Calculated properties

LAK on r2SCAN geometries predicts that an O atom (bonded to 1 Ga and 3 Zn; to 1 Ga and 2 Zn without the defect; 3.74 Å from the defect) at an O vacancy holding two H (charge +2; as one H on metal and a hydroxyl; the missing O was bonded to 4 Zn; nearest metals Zn at 1.8 Å, Zn at 1.9 Å, Zn at 2.1 Å, Zn at 2.4 Å and Zn at 3.4 Å) in amorphous oxide of Ga and Zn in the atomic ratio 1:2 (remark: such values missed their lab check; a learned potential made the glass) has a ¹⁷O quadrupole coupling C_Q (eQV_zz/h) of 3.46 MHz.
harmonic transition-state theory on RPBE//rev-vdW-DF2 gives the reaction Rh(acac)(CO)2* → Rh(CH3C(O)CHC(CH2)O)(CO)2* + H* on Rh(211) precovered with 11.2 B per nm² (1.78 nm² cell, acac: acetylacetonate) (remark: may be too fast, as any rise to the separated fragments isn't counted) a log10 of the reactive sticking coefficient at 300 °C of -3.6.
r2SCAN on HSE06 geometries predicts that K on Ga's site in wurtzite GaN [P63mc] (charge -1, spin 1/2, about Cs symmetry, nucleus: N with 3 Ga at 1.94 to 1.96 Å and 1 K at 2.33 Å, with the most spin) (remark: in a test radical the isotropic part was over 25% off the all-electron value) has a ¹⁴N isotropic hyperfine coupling constant of 54.6 MHz and a ¹⁴N anisotropic hyperfine constant b (A∥ = a + 2b) of 37.5 MHz.
LAK on r2SCAN geometries predicts that an O atom (bonded to 1 Ga and 3 Zn; 2.90 Å from the defect) at interstitial H (charge -1; as H on metal; nearest metals Zn at 1.7 Å, Zn at 1.8 Å, Zn at 2.8 Å, Zn at 3.3 Å and Zn at 3.4 Å) in amorphous oxide of Ga and Zn in the atomic ratio 1:5 (remark: such values missed their lab check; a learned potential made the glass; usually not the lowest form at this charge) has a ¹⁷O quadrupole coupling C_Q (eQV_zz/h) of -2.65 MHz.